- ZrNb<sub>2</sub>C<sub>2</sub> (100) surface in Immm, 6.4 Å slab: r²SCAN density of states N(E) averaged over approximately E<sub>F</sub> ± 0.2 eV 0.386 states/eV per atom
- Pd<sub>5</sub>Ni<sub>2</sub> in I4/mmm: r²SCAN density of states N(E) averaged over approximately E<sub>F</sub> ± 0.2 eV 1.176 states/eV per atom, spin polarisation near the Fermi level -57.52 %, maximum spin magnetic moment on a single atom 0.848 μ_B
- Hf<sub>3</sub>Au<sub>5</sub> (110) surface in P4/mmm, 12.4 Å slab: TM density of states N(E) averaged over approximately E<sub>F</sub> ± 0.2 eV 0.580 states/eV per atom
- W<sub>5</sub>RuIr<sub>4</sub> (101) surface in P4/mmm, 10.9 Å slab: GGA-PBEsol density of states N(E) averaged over approximately E<sub>F</sub> ± 0.2 eV 0.804 states/eV per atom
- VTi<sub>3</sub>C<sub>3</sub>N in R3m: MS-B86bl density of states N(E) averaged over approximately E<sub>F</sub> ± 0.2 eV 0.318 states/eV per atom
- WMo<sub>4</sub>Si<sub>3</sub> (101) surface in I4/mcm, 10.9 Å slab: r2SCAN+SOC density of states N(E) averaged over approximately E<sub>F</sub> ± 0.2 eV 0.697 states/eV per atom
- GeSi<sub>3</sub>C in R-3m: GGA-PBEsol density of states N(E) averaged over approximately E<sub>F</sub> ± 0.2 eV 0.073 states/eV per atom, Hill shear modulus 63.97 GPa, Hill-averaged Young's modulus 157.5 GPa, elastic tensor component C<sub>11</sub> 171.6 GPa, elastic tensor component C<sub>12</sub> 44.88 GPa, elastic tensor component C<sub>13</sub> 51.06 GPa
- Ti<sub>4</sub>TaRu<sub>5</sub> in P4/mmm: r²SCAN (remark: doubtful) density of states N(E) averaged over approximately E<sub>F</sub> ± 0.2 eV 0.401 states/eV per atom
- CaPd<sub>2</sub>In<sub>7</sub> in I4/mmm: r2SCAN+SOC density of states N(E) averaged over approximately E<sub>F</sub> ± 0.2 eV 0.339 states/eV per atom
- D019 Ni<sub>3</sub>In: r²SCAN density of states N(E) averaged over approximately E<sub>F</sub> ± 0.2 eV 0.845 states/eV per atom, spin polarisation near the Fermi level -60.40 %, maximum spin magnetic moment on a single atom 0.323 μ_B
- MnIr3Al2 in P-3m1, (10-10) surface, 3.7 Å film: optB88-vdW density of states N(E) averaged over approximately E<sub>F</sub> ± 0.2 eV 0.954 states/eV per atom, spin polarisation near the Fermi level 29.76 %, maximum spin magnetic moment on a single atom 3.311 μ_B
- CaPd<sub>4</sub>In<sub>2</sub>, thin film exposing the (100) face, thickness: approx. 12 Å, indexing: ordered cell, substitution: Mg for outermost Ca: r²SCAN density of states N(E) averaged over approximately E<sub>F</sub> ± 0.2 eV 0.383 states/eV per atom
- TiMoAl<sub>2</sub> (010) surface in Imm2, 12.6 Å slab: r²SCAN density of states N(E) averaged over approximately E<sub>F</sub> ± 0.2 eV 0.652 states/eV per atom
- Fe<sub>2</sub>CoNi<sub>3</sub> in Cmmm: GGA-PBEsol density of states N(E) averaged over approximately E<sub>F</sub> ± 0.2 eV 0.738 states/eV per atom, spin polarisation near the Fermi level -55.93 %, Hill shear modulus 108.6 GPa, Hill-averaged Young's modulus 279.9 GPa, maximum spin magnetic moment on a single atom 2.684 μ_B, Voigt-Reuss-Hill Poisson ratio ν<sub>VRH</sub> 0.289
- Ca2Zn2SiGe in P-6m2, (11-20) surface, 6.3 Å film: r²SCAN density of states N(E) averaged over approximately E<sub>F</sub> ± 0.2 eV 0.391 states/eV per atom
- NbPd<sub>2</sub> (100) surface in I4/mmm, 5.0 Å slab: r²SCAN density of states N(E) averaged over approximately E<sub>F</sub> ± 0.2 eV 0.622 states/eV per atom